Computed values

Task: estimate the RPBE at r²SCAN's lattice result for a pair made of Al incorporated on the Si sublattice and a missing O atom in hafnium orthosilicate in No. 141 (charge 0, Cs symmetry).
Answer: interatomic distance d_Al–O from the defect Al, averaged over 3 adjacent O atoms 1.726 Å